According to SevenNet-0 (machine-learned potential), tetragonal Ti4NO(110) surface in I41md, tetragonal (film 12.3 angstroms in thickness) (remark: doubtful: the cells may differ in a second way, such as a distortion that only some of them made, so their differences needn't come from the stated change) has a γ_surf of 1.8 J/m2.

At the DFT-PBEsol level, a neutral Lu-on-Ag antisite in LuAg4 in C2/m (30-atom cell, Ag-rich) shows a formation enthalpy of 1.8 eV.

At the DFT-r2SCAN level, substitutional platinum on the indium site in B2 InPd (site fraction 1/16) shows an a-axis lattice constant of 3.257 Å, a mean distance between the dopant and its 8 nearest neighbours of 2.886 Å and a relative change in volume per atom of -0.841 %.

At the DFT-HSE06 level, rhombohedral ordered Cd0.6Zn0.4S0.2Se0.8(11-20) surface in R3m, rhombohedral (film 6.2 angstroms in thickness) shows an EA of 3.7 eV.

According to DFT-HSE06, the (11-20) surface of CoCuSnBi in P3m1 (8.1 Å film) has a theoretical band gap E_g of 0.0 eV.

According to DFT-HSE06, orthorhombic Zr2HfCo6Si6 in Fmmm, orthorhombic (remark: doubtful: it includes the strain energy of another functional's geometry) has a formation energy per atom of -0.7 eV/atom.

According to DFT-PBEsol, monoclinic ordered In0.375Ga0.125Al0.5As in Pm, monoclinic has a theoretical band gap E_g of 0.5 eV.

At the MACE-MPA-0 (machine-learned potential) level, Te substituting for P in AgCu5P in P4/mmm (1 in 4) (remark: doubtful: it relaxed to a cell whose proportions differ from the given one's by over 8%) shows a ΔE_sub of 1.2 eV.

According to DFT-r2SCAN, rhombohedral RhNiCoPdO6 in R3, rhombohedral has a density of 7.107 g/cm3, a ⟨d_NN⟩ of 1.944 Å, an a-axis lattice constant of 5.007 Å, a c-axis lattice parameter of 13.65 Å, an average bond length from Co to its 6 closest atoms of 1.923 Å and an average bond length from Ni to its 6 closest atoms of 2.031 Å.

According to r²SCAN+rVV10, orthorhombic MoV3 in Immm, orthorhombic has a DOS near E_F (about ±0.2 eV) of 1.235 states/eV per atom and a mean carrier speed at the Fermi energy of 3.466 10⁵ m/s.

According to DFT-PBEsol, Nb substituting for Ni in L10 NiFe in P4/mmm (1 in 16) has a DOS near E_F (about ±0.4 eV) of 0.894 states/eV per atom, a spin polarisation near the Fermi level of -25.94 % and a largest atomic spin magnetic moment of 2.542 μB.

According to DFT-HSE06, substitutional zinc on the chromium site in a sheet of CrPS3Te (site fraction 1/6) has a valence band maximum below the vacuum level of 6.5 eV.

According to vdW-DF-cx, substitutional lead on the aluminum site in tetragonal AlGaBeSe4 in I-4, tetragonal (site fraction 1/8) (remark: doubtful: the moment doesn't fit the electron count, so bands are partly filled on this k-mesh) has a total magnetic moment per cell of 0.732 μB and a largest atomic spin magnetic moment of 0.086 μB.

At the DFT-r2SCAN level, a neutral missing phosphorus atom in rhombohedral ordered ScP0.5As0.5 in R-3m, rhombohedral (28-atom supercell) shows an average outward breathing displacement of the defect's nearest neighbours of 0.091 Å and a largest displacement magnitude among host-lattice atoms of 0.093 Å.

At the DFT-r2SCAN level, tetragonal Li2RbF3(100) surface in I4/mmm, tetragonal (film 3.9 angstroms in thickness) shows an EA of 0.6 eV.

At the DFT-PBEsol level, substitutional iron on the aluminum site in tetragonal AlAgTe2 in I-42d, tetragonal (with 25% iron) (remark: doubtful: the moment doesn't fit the electron count, so bands are partly filled on this k-mesh) shows a theoretical energy separation between the highest filled and lowest empty states of 0.000 eV.

At the DFT-r2SCAN level, a neutral missing mercury atom (site 2 of 2) in tetragonal ordered Cd0.25Hg0.75Te in P-4m2, tetragonal (32-atom supercell) shows an average outward breathing displacement of the defect's nearest neighbours of -0.274 Å and a largest displacement magnitude among host-lattice atoms of 0.277 Å.

According to DFT (LDA), the (110) surface of SrCaO2 in P4/mmm (22.3 Å film) has a valence band maximum below the vacuum level of 3.5 eV.

According to DFT-HSE06, orthorhombic Hg2Ba(110) surface in Imma, orthorhombic (film 6.5 angstroms in thickness) (remark: doubtful: it includes the strain energy of another functional's geometry) has a γ_surf of 0.5 J/m2.

According to DFT-PBEsol, Hf4InSn in P4/mcc has a DOS near E_F (about ±0.4 eV) of 0.784 states/eV per atom.

At the DFT-PBEsol level, rhombohedral Cu2AgCo(11-20) surface in R3m, rhombohedral (film 7.8 angstroms in thickness) shows a work function φ of 4.4 eV.

According to DFT-PBEsol, a (100) film of LaVO3 (about 8 Å thick, with Se for the outermost O) has a magnetic moment per atom of 0.4 μB per atom.

According to DFT-PBEsol, a (110) film of Ti3Fe2Pd (about 8 Å thick (on the ordered crystal's own axes)) has a DOS near E_F (about ±0.2 eV) of 0.816 states/eV per atom.

At the DFT-r2SCAN level, BaCu2HfSe4 in I222 shows a volume of 27 Å3/atom.

At the DFT-PBEsol level, the (110) surface of VNiGa in I4mm (15.1 Å film) shows a work function φ of 4.5 eV.

At the DFT-PBEsol level, tetragonal Al2Ru3Mo in P4/mmm, tetragonal shows a compression modulus of 243 GPa.

According to DFT-r2SCAN, monoclinic SnPbSSe(010) surface in P21/m, monoclinic (film 6.3 angstroms in thickness) has an EA of 3.8 eV.

According to BEEF-vdW, rhombohedral In2Ti2N in R-3m, rhombohedral has a DOS near E_F (about ±0.4 eV) of 0.558 states/eV per atom.

At the DFT-r2SCAN level, monoclinic CoCdLi2N2 in Cm, monoclinic shows an isotropic Poisson ratio (VRH) of 0.307, a polycrystalline longitudinal sound velocity of 4.693 km/s, a transverse elastic wave velocity in the polycrystal of 2.478 km/s and an elastic Debye temperature θ_D of 368.2 K.

At the MACE-MPA-0 (machine-learned potential) level, Zr3Ti3GaBiSb in P-6 shows a formation energy per atom of -0.5 eV/atom.

According to SOGGA, hexagonal InAuSc(10-10) surface in P63/mmc, hexagonal (film 12.4 angstroms in thickness) has a work function φ of 3.1 eV.

At the r²SCAN+D3(BJ) level, a free-standing 2D crystal of monoclinic ordered ZrSnS3.5Se0.5 in Pm, monoclinic (1-layer) shows a hole effective mass (harmonic mean over directions) of 0.406 m_0.